Simulation summary

freestanding MoS2 monolayer with adsorbed SiBr4, non-dissociative adsorption, θ = 0.72 nm⁻² by r²SCAN+rVV10 => shortest nonbonded distance from adsorbate Br to surface S 3.70 Å, largest change in Br-Si bond length on adsorption 0.002 Å